| Compound | Space group | Case | Theory | Result |
|---|---|---|---|---|
| W3Mo5 | C2/m | - | PBEsol | a-axis lattice constant 10.43 Å; unit-cell edge length b 8.882 Å; unit cell dimension c 2.716 Å |
| Ga₂AlP₃ | C2/m | C_P (next to 2 Al, 1 Ga and 1 P), 16.7% C | PBE | a-axis lattice constant 19.56 Å; unit-cell edge length b 3.704 Å; unit cell dimension c 6.778 Å; average distance from the dopant site to its 4 nearest neighbors 2.036 Å; relative change in volume per atom -8.668 % |